Simulation summary

formula, case, functional, remark, result
Si–O bond hydrolysis of Si(OH)F2-OH in water, "associative route in pure H₂O, 3 explicit waters in addition to the reactants", DLPNO-CCSD(T)/CBS//B3LYP-D4 plus ωB97M-V/SMD solvation, this method missed its lab check, "relative Gibbs energy of the pre-reactive complex (25 °C, separated reactants as zero) 8.8 kJ/mol; Gibbs free energy of the first transition state (Si-O bond formation) relative to the separated reactants at 25 °C 28.6 kJ/mol; ΔG(INT) vs. separated reactants (adduct, 25 °C) 22.2 kJ/mol; free energy of the second transition state (Si–O bond breaking and 2 hydrogen transfers) with respect to the isolated reactants at 25 °C 77.6 kJ/mol; free energy of the product complex with respect to the isolated reactants at 25 °C 8.6 kJ/mol"
rupture of the silicon–carbon bond of the low-k organosilicate model compound Si(OH)3-CH3 by HF in an aqueous medium, "extra explicit waters: 3, etchant: 1 M, mechanism: associative", DLPNO-CCSD(T)/CBS//B3LYP-D4 plus ωB97M-V/SMD solvation, this method missed its lab check, "relative Gibbs energy of the pre-reactive complex (25 °C, separated reactants as zero) 25.2 kJ/mol; Gibbs free energy of the first transition state (Si-F bond formation and H transfer) relative to the separated reactants at 25 °C 82.2 kJ/mol; ΔG(INT) vs. separated reactants (adduct, 25 °C) 74.5 kJ/mol; second transition-state free energy at 25 °C for silicon–carbon bond cleavage with 2 hydrogen transfers, referenced to infinitely separated reactants 170.2 kJ/mol; free energy of the product complex with respect to the isolated reactants at 25 °C -92.1 kJ/mol"
the aqueous cleavage of the Si-O bond of SiF3-OB(OH)2 (a cluster model of borosilicate glass) by HF, "3 further explicit waters, etchant at 1 mol/L, associative path", LC-ωPBE-D3(BJ)/SMD//B3LYP-D4, this method missed its lab check, "relative Gibbs energy of the pre-reactive complex (25 °C, separated reactants as zero) 27.4 kJ/mol; Gibbs free energy of the first transition state (Si-F bond formation and H transfer) relative to the separated reactants at 25 °C 34.1 kJ/mol; free-energy difference at 25 °C (first intermediate, an adduct, minus separated reactants) -4.7 kJ/mol; Gibbs free energy of TS2 (Si–O bond formation with H transfer) relative to the separated reactants at 25 °C 24.5 kJ/mol; G_rel of intermediate 2 (adduct, 25 °C, reference: reactants at infinite separation) 2.1 kJ/mol; ΔG(separated reactants → adduct IM3) at 25 °C -8.0 kJ/mol"
"aqueous reaction Si(OH)3-N(SiH3)2 + OH⁻ (Si–N scission, SiN_x cluster model)", "extra explicit waters: 3, etchant: 1 M, mechanism: associative", LC-ωPBE-D3(BJ)/SMD//B3LYP-D4, this method missed its lab check, "relative Gibbs energy of the pre-reactive complex (25 °C, separated reactants as zero) -13.9 kJ/mol; Gibbs free energy of the first transition state (Si-O bond formation and H transfer) relative to the separated reactants at 25 °C 51.5 kJ/mol; ΔG(INT) vs. separated reactants (adduct, 25 °C) 22.2 kJ/mol; relative Gibbs energy of TS2 (Si-N cleavage and H transfer, 25 °C, separated reactants = 0) 64.6 kJ/mol; free energy of the product complex with respect to the isolated reactants at 25 °C -28.8 kJ/mol"
Si–Si bond cleavage in the SiGe cluster model SiH2(OH)-Si(GeH3)3 by OH⁻ in aqueous solution, "extra explicit waters: 3, etchant: 1 M, mechanism: associative", ωB97M-V/C-PCM//B3LYP-D4, this method missed its lab check, "relative Gibbs energy of the pre-reactive complex (25 °C, separated reactants as zero) -10.5 kJ/mol; Gibbs free energy of the first transition state (Si-O bond formation) relative to the separated reactants at 25 °C 36.0 kJ/mol; free-energy difference at 25 °C (first intermediate, an adduct, minus separated reactants) 8.0 kJ/mol; Gibbs free energy of the second intermediate (bond cleaved, new group on the central atom) relative to the separated reactants at 25 °C -52.0 kJ/mol; Gibbs energy ΔG of transition state 3 (hydrogen transfer step) with respect to infinitely separated reactants at 25 °C -25.5 kJ/mol; free energy of the product complex with respect to the isolated reactants at 25 °C -92.4 kJ/mol"
the aqueous oxidation of the Si-Si bond of Si(SiH3)F2-SiH3 (a cluster model of silicon) by H2O2 with NH3, "3 further explicit waters, etchant at 1 mol/L, its parts already together, multistep oxidation", r2SCAN-D4/SMD//B3LYP-D4, this method missed its lab check, "relative Gibbs energy of the pre-reactive complex (25 °C, separated reactants as zero) 20.7 kJ/mol; Gibbs free energy of the first transition state (Si-O bond formation and H transfer) relative to the separated reactants at 25 °C 16.3 kJ/mol; ΔG(INT) vs. separated reactants (adduct, 25 °C) -16.4 kJ/mol; ΔG(isolated reactants → TS2) at 25 °C (Si-O forms while Si-Si and O-O break in TS2) -22.9 kJ/mol; free energy of the product complex with respect to the isolated reactants at 25 °C -554.3 kJ/mol"
the aqueous cleavage of the Si-O bond of Si(OH)2F-OSiH3 (a cluster model of SiO2) by HCl, "3 further explicit waters, etchant at 1 mol/L, its parts already together, direct path with no adduct", r2SCAN-D4/SMD//B3LYP-D4, this method missed its lab check, "relative Gibbs energy of the pre-reactive complex (25 °C, separated reactants as zero) 8.3 kJ/mol; relative Gibbs energy of the TS at 25 °C (Si-Cl formation, Si-O cleavage and 2 H transfers, separated reactants = 0) 92.6 kJ/mol; free energy of the product complex with respect to the isolated reactants at 25 °C 60.0 kJ/mol"
cleavage of the Si–Ge bond by HF in water for the SiH3-GeH3 cluster model of SiGe, "extra explicit waters: 3, etchant: 1 M, mechanism: associative", r2SCAN-D4/SMD//B3LYP-D4, this method missed its lab check, "relative Gibbs energy of the pre-reactive complex (25 °C, separated reactants as zero) 29.3 kJ/mol; G_rel of the 1st TS (Si–F formation with 2-fold H transfer, 25 °C, separated reactants as reference) 73.2 kJ/mol; ΔG(INT) vs. separated reactants (adduct, 25 °C) 72.6 kJ/mol; free energy of the second transition state (Si–Ge bond breaking and 2 hydrogen transfers) with respect to the isolated reactants at 25 °C 82.4 kJ/mol; free energy of the product complex with respect to the isolated reactants at 25 °C -35.6 kJ/mol"